First-principles data

## NO on Al/Ru-terminated RuAl(110)
detailed balance with unit sticking on RPBE//rev-vdW-DF2 results
remark: the same calculation in rev-vdW-DF2 missed its lab check on binding energies
base-10 logarithm of the desorption rate constant in s⁻¹ at 200 °C: -8.9
base-10 logarithm of the desorption rate constant in s⁻¹ at 300 °C: -4.6
base-10 logarithm of the desorption rate constant in s⁻¹ at 400 °C: -1.6